Calculated properties

With r2SCAN+rVV10, we obtain for the calcium indium telluride CaInTe2 (P4/mmm, no. 123) an elastic constant (C11) of 74.9 GPa, an elastic constant (C12) of 35.0 GPa, an elastic constant (C13) of 26.5 GPa, an elastic constant (C33) of 74.0 GPa, an elastic constant (C44) of 13.5 GPa and an elastic constant (C66) of 36.7 GPa. With DFT-r2SCAN, we obtain for intermetallic SrMg9Ir2 (I4_1/amd, no. 141) an elastic constant (C11) of 95.6 GPa, an elastic constant (C12) of 43.2 GPa, an elastic constant (C13) of 25.6 GPa, an elastic constant (C33) of 94.4 GPa, an elastic constant (C44) of 26.8 GPa and an elastic constant (C66) of 28.5 GPa. With DFT-r2SCAN, we obtain for Cu1 Gd1 O1 Te1 (P4/nmm, no. 129) a mean spins with what they induce (Gd) of 7 μB. With r2SCAN+rVV10, we obtain for C12H15NO4 (P-1, no. 2) an elastic constant (C11) of 17.5 GPa, an elastic constant (C12) of 3.7 GPa, an elastic constant (C13) of 4.7 GPa, an elastic constant (C22) of 25.9 GPa, an elastic constant (C23) of 8.8 GPa and an elastic constant (C33) of 26.7 GPa. With DFT-r2SCAN, we obtain for Y2Ni3PtGa2 (P3m1) an interband ε2 (0.5 eV) of 91, an interband ε2 (0.75 eV) of 39, an interband ε2 (1 eV) of 19, an interband ε2 (1.25 eV) of 17, an interband ε2 (1.5 eV) of 17 and an interband ε2 (2 eV) of 13. Calculations on the scandium ruthenium rhodium boride ScRuRh2B (P4/mmm, no. 123) with DFT-r2SCAN yield a bulk modulus of 219 GPa. Calculations on intermetallic La3Mg2Pt3 (P6_3/mcm, no. 193) with DFT-r2SCAN yield an electrons outside the atoms per formula unit of 0.10. With DFT-r2SCAN, we obtain for intermetallic La6AgGa2 (Immm, no. 71) an electrons per atom (filled shells, Ga 4s) of 1.1, a band centre from the Fermi level (filled shells, Ga 4s) of -5.83 eV, an electrons per atom (filled shells, Ga 4p) of 2.1 and a band centre from the Fermi level (filled shells, Ga 4p) of -1.30 eV.